{"formula": "amorphous In-Ga-Zn-O (In:Ga:Zn = 2:3:1)", "case": "O atom (bonded to 2 In, 1 Ga and 1 Zn; to 2 In and 1 Zn without the defect; 3.14 Å from the defect) at an O vacancy (charge +2; the missing O was bonded to 3 In; nearest metals In at 2.2 Å, In at 2.4 Å, In at 2.7 Å, Ga at 2.8 Å and Zn at 3.3 Å)", "xc": "LAK on r2SCAN geometries", "remark": "such values missed their lab check; a learned potential made the glass; the sign means little, as η is near 1", "quadrupole coupling C_Q of ¹⁷O [MHz]": 2.74}
{"formula": "N on Si's site with added H near the interface of SiO2 on Si0.75Ge0.25(001) strained to Si", "case": "at a depth of 2.4 Å in the Si0.75Ge0.25 from interface 1", "xc": "HISS", "remark": "one site in one model; includes a wider rearrangement of the stack; the same calculation in HSE06 missed its lab check", "transition level above valence band of Si0.75Ge0.25 (+1/0) [eV]": 0.07, "transition level above valence band of Si0.75Ge0.25 (0/-1) [eV]": 0.89}
{"formula": "Sc(Me-amd)Cp2 adsorbed on Sc/Si-terminated ScSi(010) (axes c < a < b)", "case": "Me-amd: N,N'-dimethylacetamidinate", "xc": "detailed balance with unit sticking on optB88-vdW//rev-vdW-DF2", "remark": "the same calculation in rev-vdW-DF2 missed its lab check on binding energies; an adsorbate's ring lies on the surface, and has nearly left its metal; some starts fell apart, so it may be short-lived", "log10 of the desorption rate constant in s⁻¹ (200 °C)": -7.7, "log10 of the desorption rate constant in s⁻¹ (300 °C)": -2.6, "log10 of the desorption rate constant in s⁻¹ (400 °C)": 1.0}
{"formula": "the aqueous equilibrium [Zr(OH)4(H2O)2] + C6H6O ⇌ [Zr(C6H5O)(OH)3(H2O)2] + H2O", "case": "ligand, in any protonation state: phenolate", "xc": "r2SCAN-D4/SMD//B3LYP-D4 with no outer waters", "remark": "not checked against measurements, and ωB97M-V/SMD's mean absolute error on binding constants is 9.3 log units", "log10 of the equilibrium constant at 25 °C": 2.4}